First-principles data

| Crystal | Space group | Method | Shear sound speed (polycrystalline) [km/s] | Debye temperature from elastic constants [K] |
|---|---|---|---|---|
| ordered In0.4Ga0.4Al0.2P | R3m, #160 | PBEsol | 3.152 | 371.5 |